DFT results

* Mo2Al3 in I4/mmm: DFT-PBEsol volume 15.1 Å³/atom